First-principles data

## CdSn3O4, nanosheet
PW91 results
remark: doubtful
electron affinity (EA): 2.7 eV

## Sb4S3SeTe2, nanosheet, +1% uniaxial strain along a shortest lattice vector
HSE results
remark: doubtful
electron affinity (EA): 4.5 eV

## WSSe, nanosheet
GGA-PBE results
remark: doubtful
electron affinity (EA): 4.1 eV

## BiSbSe3, nanosheet
PBE0@PBE results
electron affinity (EA): 4.6 eV

## InSe, nanosheet
SCAN results
electron affinity (EA): 4.5 eV

## SnO, nanosheet
GGA-PBE results
electron affinity (EA): 2.7 eV

## ZrBr2, sheet
HSE results
electron affinity (EA): 3.6 eV

## W2S3Se, sheet, +1% uniaxial strain along a shortest lattice vector
LDA results
remark: doubtful
electron affinity (EA): 3.8 eV

## Mo2S3Se, sheet, +0.5% biaxial strain in its plane
HSE06@PBE results
remark: doubtful
electron affinity (EA): 3.5 eV

## ZrSnS2Se2, nanosheet, +2% uniaxial strain along a shortest lattice vector, other dimensions held
LAK results
remark: doubtful
electron affinity (EA): 6.2 eV

## Cu2WS4, nanosheet, +4% biaxial strain in its plane
HSE results
electron affinity (EA): 4.3 eV

## GaSe, nanosheet
GGA-PBE results
electron affinity (EA): 4.0 eV

## W3Se5S, sheet
GGA-PBE results
remark: doubtful
electron affinity (EA): 3.7 eV

## InGaSSe, nanosheet, +1% uniaxial strain along a shortest lattice vector
GGA-PBE results
remark: doubtful
electron affinity (EA): 4.6 eV

## SnPtSe4, sheet
GGA-PBE results
electron affinity (EA): 4.7 eV

## ScInNb2S4Se4, nanosheet, +4% biaxial strain in its plane
GGA-PBE results
remark: doubtful
electron affinity (EA): 5.4 eV